Calculated properties

crystal; space group; case; method; volume per atom [Å³/atom]
AgCaLaSe3; P21/m, #11; -; r2SCAN meta-GGA; 27
Al5Ga2Sb7; R3m, #160; biaxially strained by -1% in the (0001) plane; DFT (PBEsol); 29